DFT results

Calculations on Cd₃ZnS₃Te (#156) with PET-OMAD-S (machine-learned potential) yield a formation energy of -0.54 eV atom⁻¹.
Calculations on Cs3VO4 (Imm2) (on the lattice of Tl3VO4) with HSE06 yield a calculated minimum direct band gap of 5.557 eV.